{"formula": "Ti₃Pt", "sg": "Pm3̄n", "xc": "PET-OMat-S (machine-learned potential)", "energy of formation [eV/atom]": -0.66}
{"formula": "niobium dioxide", "sg": "I4/mmm", "observed": "NbO2 (I41/a): formation enthalpy = -796.2 kJ/mol, or -2.751 eV/atom (298 K)", "xc": "SevenNet-0 (machine-learned potential)", "energy of formation [eV/atom]": -2.37}
{"formula": "SrCa₃Zn₂As₄", "sg": "Amm2", "xc": "PBE+D3(BJ)", "energy of formation [eV/atom]": -0.77}
{"formula": "zirconium silicate", "sg": "F4̄3m", "observed": "ZrSiO4 (zircon, I41/amd): formation enthalpy = -2033.4 kJ/mol (298 K)", "xc": "r²SCAN", "remark": "doubtful: it includes the strain energy of another functional's geometry", "energy of formation [eV/atom]": -3.24}
{"formula": "O3-type sodium chromium disulfide", "sg": "R3̄m", "xc": "GGA-PBE", "energy of formation [eV/atom]": -0.95}
{"formula": "L10 NiPt", "sg": "P4/mmm", "observed": "Pt0.5Ni0.5 (alloy, Fm-3m): formation enthalpy = -9.264 kJ/mol (298 K, solid solution, from solid Pt and Ni)", "xc": "MACE-MPA-0 (machine-learned potential)", "energy of formation [eV/atom]": -0.09}
{"formula": "Zr₂Ge₂PBr", "sg": "P4mm", "xc": "PET-MAD-S 1.6 (machine-learned potential)", "energy of formation [eV/atom]": -0.89}
{"formula": "Si₂CGe", "sg": "P4̄m2", "xc": "PBEsol+SOC", "remark": "doubtful: it includes the strain energy of another functional's geometry", "energy of formation [eV/atom]": 0.28}
{"formula": "GeHf₃O₈", "sg": "P3", "xc": "GGA-PBEsol", "energy of formation [eV/atom]": -2.90}
{"formula": "Sb₂CoFeO₆", "sg": "R3", "xc": "GGA-PBE", "remark": "doubtful: it includes the strain energy of another functional's geometry", "energy of formation [eV/atom]": -1.17}
{"formula": "In3Al3AsSb5", "sg": "Pmm2", "xc": "MACE-MPA-0+D3(BJ) (machine-learned potential)", "energy of formation [eV/atom]": -0.09}
{"formula": "LaYPt₄Ge₄", "sg": "P4mm", "xc": "GGA-PBEsol", "energy of formation [eV/atom]": -0.95}
{"formula": "Cs2CoP2O7", "sg": "P-421m", "xc": "PBE+U", "energy of formation [eV/atom]": -2.49}
{"formula": "LuFe₆GaGe₅", "sg": "P6̄m2", "xc": "GGA-PBE", "energy of formation [eV/atom]": -0.30}
{"formula": "Pb₄Te₃Se", "sg": "P4̄3m", "xc": "LDA", "energy of formation [eV/atom]": -0.09}
{"formula": "ReSSe", "sg": "P-6m2", "xc": "SevenNet-l3i5 (machine-learned potential)", "remark": "doubtful: it includes the strain energy of another functional's geometry", "energy of formation [eV/atom]": -0.16}
{"formula": "PbSi5C3Ge3", "sg": "P3m1", "xc": "GGA-PBEsol", "energy of formation [eV/atom]": 0.48}
{"formula": "Pt₄GeSi₃", "sg": "Pm", "xc": "revTPSS", "remark": "doubtful: it includes the strain energy of another functional's geometry", "energy of formation [eV/atom]": -0.65}
{"formula": "In2GaAlN4", "sg": "Cm", "xc": "GGA-PBE", "energy of formation [eV/atom]": -0.29}
{"formula": "Ga4Cl7", "sg": "R-3m", "xc": "GGA-PBEsol", "energy of formation [eV/atom]": -0.94}
{"formula": "Si₄C₃Ge", "sg": "Amm2", "xc": "MACE-MPA-0 (machine-learned potential)", "energy of formation [eV/atom]": 0.16}
{"formula": "Ti₂Si₃C₅", "sg": "R3m", "xc": "PET-OMat-S (machine-learned potential)", "energy of formation [eV/atom]": -0.16}
{"formula": "TaIrCoNi", "sg": "Pmmm", "xc": "TPSS", "energy of formation [eV/atom]": -0.43}
{"formula": "Si₃GeO₈", "sg": "P4/mmm", "xc": "vdW-DF-C09", "remark": "doubtful: it includes the strain energy of another functional's geometry", "energy of formation [eV/atom]": -1.69}